DFT results

r2SCAN+U gives Cr2MoO6 in P42/mnm a formation energy of -2.2 eV per atom. DFT (r2SCAN) predicts that Ti9N in P-31m has a formation energy of -0.4 eV per atom. r2SCAN+U gives CrO6SrTe in Cc a formation energy of -2.1 eV per atom. DFT-PBE predicts that CeIn2Ni3 in P6/mmm has a formation energy of -0.3 eV per atom. DFT (r2SCAN) predicts that GaRh4SbTi2 in P4/mmm has a formation energy of -0.8 eV per atom. DFT-PBE gives Cu3Gd2Li15 in P4/mmm a formation energy of 0.0 eV per atom. DFT (r2SCAN) predicts that C3N2Ti2V3 in I4/mmm has a formation energy of -1.1 eV per atom. r2SCANh gives AlBa2O6Sb in Fm-3m a formation energy of -2.7 eV per atom. hybrid DFT (HSE06) predicts that ordered Cs0.5Li0.5F in C2/c has a formation energy of -2.9 eV per atom. DFT (r2SCAN) predicts that KZnGaAs2 in P3m1 has a formation energy of -0.5 eV per atom. DFT-PBE gives Ca2Cs3H6 in I4/mmm a formation energy of -0.3 eV per atom. r2SCAN+U gives F6Fe2Li in C2/m a formation energy of -2.7 eV per atom. DFT-PBE predicts that VFeB in P-62m (no spin) has a formation energy of -0.6 eV per atom. r2SCAN+rVV10 gives PaRb2Se6Ta in P63mc (without spin polarization) a formation energy of -1.3 eV per atom. Experimentally, Ag2O (phase not stated) has a formation enthalpy of -31 kJ/mol (from decomposition to the elements). DFT-PBE predicts that Ag2O in P-3m1 has a formation energy of 0.1 eV per atom. DFT (r2SCAN) gives Cl5Li4Y in P63/mmc a formation energy of -2.0 eV per atom. DFT (r2SCAN) predicts that ordered Mg1.5Cd1.5Bi2 in Pm has a formation energy of -0.1 eV per atom. r2SCAN+U predicts that CsF6Mn2 in I-4m2 has a formation energy of -2.9 eV per atom. As measured, Te (amorphous) has a formation enthalpy of 2.7 kcal/mol (298 K). DFT-PBE gives Te in I4/mmm a formation energy of 0.2 eV per atom. DFT-PBE gives TbNiGe2 in Cmcm a formation energy of -0.7 eV per atom. r2SCAN+rVV10 predicts that Cl4Gd2O in P21/m has a formation energy of -3.0 eV per atom. r2SCAN+rVV10 gives HgSe4Tl2 in I-4 a formation energy of -0.2 eV per atom. DFT (r2SCAN) gives C2Hf3Pb2 in P-3m1 (without spin polarization) a formation energy of -0.7 eV per atom. DFT-PBE predicts that AlLuMn in P4122 has a formation energy of -0.3 eV per atom.